| crystal | system | method | remark | 0/-2 CTL relative to the Si0.5Ge0.5 VBM [eV] |
|---|---|---|---|---|
| Ge dangling bond (backed by two Si and one Ge) with added OH near the interface of SiO2 on relaxed Si0.5Ge0.5(001) | 0.5 Å deep in Si0.5Ge0.5, measured from interface 2 | TASK | one site in one model; one charge is only metastable; a lower structure may be missing; the passivant doesn't stay bonded at the defect; the defect moves or rebonds away from this site; its rebonding leaves an atom further out short of a bond; the same calculation in HSE06 missed its lab check | 1.13 |